DFT results

reaction Ir(acac)(CO)2(g) + 9/4 N2H4(g) → Ir(s) + 4 CO(g) + 2 H2(g) + 9/4 N2(g) + 3 CH4(g), acac: acetylacetonate | ωB97M-V with measured sublimation enthalpies (remark: this method missed its lab check) | reaction enthalpy at 298 K: -1.87 eV
reaction 11 Al(CH3CH(CH2)CH3)3(g) + 2 Rh(C2H4)2Cp(g) → Rh2Al9(s) + 2 AlCp(g) + 33 CH3C(CH2)CH3(g) + 4 C2H4(g) + 33/2 H2(g) | ωB97M(2) with measured sublimation enthalpies and rev-vdW-DF2's formation energy of the solid (remark: the same calculation in ωB97M-V missed its lab check) | reaction enthalpy at 298 K: 19.19 eV
reaction 1/2 [RhCl(PF3)2]2(g) + 1/2 H2O(g) → Rh(s) + 2 PF3(g) + 1/4 O2(g) + HCl(g) | ωB97M(2) with measured sublimation enthalpies (remark: the same calculation in ωB97M-V missed its lab check) | reaction enthalpy at 298 K: 2.31 eV
reaction 4/3 AlH3(N(CH3)3)(g) + IrCl(CO)3(g) → IrAl(s) + 1/3 AlCl3(g) + 4/3 N(CH3)3(g) + 3 CO(g) + 2 H2(g) | CCSD(T) with measured sublimation enthalpies and rev-vdW-DF2's formation energy of the solid | reaction enthalpy at 298 K: -1.45 eV
reaction Ru(CH2CHCH2)2(cod)(g) + 7 N2H4(g) → Ru(s) + 14 HCN(g) + 18 H2(g), cod: 1,5-cyclooctadiene | ωB97M(2) with measured sublimation enthalpies (remark: the same calculation in ωB97M-V missed its lab check) | reaction enthalpy at 298 K: 11.01 eV
reaction 7/3 AlH3(N(CH3)3)(g) + 1/4 [CuCl]4(g) → CuAl2(s) + 1/3 AlCl3(g) + 7/3 N(CH3)3(g) + 7/2 H2(g) | ωB97M-V with measured sublimation enthalpies and rev-vdW-DF2's formation energy of the solid (remark: this method missed its lab check) | reaction enthalpy at 298 K: -1.11 eV
reaction of gaseous NbF5 with 13/4 Si3H8(g) to give solid NbSi2, 5/4 SiF4(g) and 13/2 SiH4(g) | ωB97M(2) with measured sublimation enthalpies and rev-vdW-DF2's formation energy of the solid (remark: the same calculation in ωB97M-V missed its lab check) | reaction enthalpy at 298 K: -5.79 eV
reaction 13 Al(CH3CH(CH2)CH3)3(g) + 3 TiF4(g) → Ti3Al(s) + 12 Al(CH3CH(CH2)CH3)2F(g) + 15/2 CH3CH(CH3)CH3(g) + 15/2 CH3C(CH2)CH3(g) | ωB97M-V with measured sublimation enthalpies and rev-vdW-DF2's formation energy of the solid (remark: this method missed its lab check) | reaction enthalpy at 298 K: -2.91 eV
reaction Ni(CO)4(g) + 2 SiH3N(CH3)2(g) → NiSi2(s) + 2 CH3NCH2(g) + 4 CO(g) + 4 H2(g), per Ni(CO)4 consumed | ωB97M(2) with measured sublimation enthalpies and rev-vdW-DF2's formation energy of the solid (remark: the same calculation in ωB97M-V missed its lab check) | reaction enthalpy at 298 K: 5.42 eV
reaction MoO2Br2(g) + 10 SiH3Cl(g) → MoSi2(s) + SiBr2(g) + 5 SiCl2(g) + 2 SiO(g) + 15 H2(g) | ωB97M(2) with measured sublimation enthalpies and rev-vdW-DF2's formation energy of the solid (remark: the same calculation in ωB97M-V missed its lab check) | reaction enthalpy at 298 K: 7.89 eV
reaction Mo(PhEt)2(g) + 32 N2O(g) → Mo(s) + 16 CO2(g) + 10 H2(g) + 32 N2(g), PhEt: ethylbenzene | ωB97M(2) with measured sublimation enthalpies (remark: the same calculation in ωB97M-V missed its lab check) | reaction enthalpy at 298 K: -94.04 eV
reaction Co(tmeda)Cl2(g) + 2 SiH3CH3(g) → CoSi2(s) + tmeda(g) + C2H4(g) + 3 H2(g) + 2 HCl(g), tmeda: tetramethylethylenediamine | ωB97M(2) with measured sublimation enthalpies and rev-vdW-DF2's formation energy of the solid (remark: the same calculation in ωB97M-V missed its lab check) | reaction enthalpy at 298 K: 1.58 eV
the reaction Ta((CH3)3CN)(N(CH3)2)3(g) + 2 SiH3CH3(g) → TaSi2(s) + CH3C(CH2)CH3(g) + 1/3 CH3CHCH2(g) + 3 CH3NCH2(g) + HCN(g) + 13/2 H2(g) | CCSD(T) with measured sublimation enthalpies and rev-vdW-DF2's formation energy of the solid | reaction enthalpy at 298 K: 5.68 eV
reaction 1/2 [RhCl3]2(g) + 3 SiH3Cl(g) → RhSi(s) + 2 SiHCl3(g) + 7/2 H2(g) | ωB97M(2) with measured sublimation enthalpies and rev-vdW-DF2's formation energy of the solid (remark: the same calculation in ωB97M-V missed its lab check) | reaction enthalpy at 298 K: -6.61 eV
reaction Ti(N(CH3)2)3Cp(g) + 8 Al(CH3)2Cl(g) + 9/2 H2(g) → Al3Ti(s) + AlCp(g) + 4 Al(CH3)Cl2(g) + 3 CH3NCH2(g) + 12 CH4(g) | ωB97M-V with measured sublimation enthalpies and rev-vdW-DF2's formation energy of the solid (remark: this method missed its lab check) | reaction enthalpy at 298 K: -2.09 eV
reaction Ni(tmeda)Cl2(g) + Si2H6(g) → NiSi(s) + tmeda(g) + SiCl2(g) + 3 H2(g), tmeda: tetramethylethylenediamine | ωB97M(2) with measured sublimation enthalpies and rev-vdW-DF2's formation energy of the solid (remark: the same calculation in ωB97M-V missed its lab check) | reaction enthalpy at 298 K: 0.02 eV
the reaction Ru(acac)2(CO)2(g) + 8/3 SiH2I2(g) → RuSi(s) + SiI4(g) + 2 CH3CHO(g) + 4/3 CH3CCH(g) + 2/3 SiI2(g) + 4 CO(g) + 3 H2(g), acac: acetylacetonate | CCSD(T) with measured sublimation enthalpies and rev-vdW-DF2's formation energy of the solid | reaction enthalpy at 298 K: 5.27 eV
reaction 2 Co(CH2CHCH2)(CO)3(g) + 9 AlH3(N(CH3)3)(g) → Co2Al9(s) + 9 N(CH3)3(g) + 2 CH3CHCH2(g) + 6 CO(g) + 25/2 H2(g) | ωB97M(2) with measured sublimation enthalpies and rev-vdW-DF2's formation energy of the solid (remark: the same calculation in ωB97M-V missed its lab check) | reaction enthalpy at 298 K: 4.54 eV
reaction 3 Rh(acac)(CO)2(g) + 2 Si2H6(g) → Rh3Si4(s) + 3 CH3CCH(g) + 3 CH2CO(g) + 6 CO(g) + 9/2 H2(g) + 3 H2O(g), acac: acetylacetonate | ωB97M-V with measured sublimation enthalpies and rev-vdW-DF2's formation energy of the solid (remark: this method missed its lab check) | reaction enthalpy at 298 K: 3.00 eV
reaction Pt(CH3)2(cod)(g) + SiH4(g) → PtSi(s) + 5 C2H2(g) + 6 H2(g), cod: 1,5-cyclooctadiene | ωB97M(2) with measured sublimation enthalpies and rev-vdW-DF2's formation energy of the solid (remark: the same calculation in ωB97M-V missed its lab check) | reaction enthalpy at 298 K: 9.55 eV
the reaction 1/2 [RhCl(PF3)2]2(g) + 4/3 AlH3(N(CH3)3)(g) → RhAl(s) + 1/3 AlCl3(g) + 4/3 N(CH3)3(g) + 2 PF3(g) + 2 H2(g) | ωB97M(2) with measured sublimation enthalpies and rev-vdW-DF2's formation energy of the solid (remark: the same calculation in ωB97M-V missed its lab check) | reaction enthalpy at 298 K: -1.86 eV
reaction Ti(N(CH3)2)2Cl2(g) + 6 SiH3Cl(g) → TiSi2(s) + 2 CH3NCH2(g) + 4 SiCl2(g) + 10 H2(g) | CCSD(T) with measured sublimation enthalpies and rev-vdW-DF2's formation energy of the solid | reaction enthalpy at 298 K: 7.76 eV
reaction Al(C2H5)3(g) + 1/4 [CuCl]4(g) → Cu(s) + Al(C2H5)2Cl(g) + 1/2 C2H4(g) + 1/2 C2H6(g) | ωB97M(2) with measured sublimation enthalpies (remark: the same calculation in ωB97M-V missed its lab check) | reaction enthalpy at 298 K: -0.93 eV
reaction TaF5(g) + 5 AlCl3(g) + 5/2 H2(g) → Ta(s) + 5 AlCl2F(g) + 5 HCl(g) | CCSD(T) with measured sublimation enthalpies | reaction enthalpy at 298 K: 3.81 eV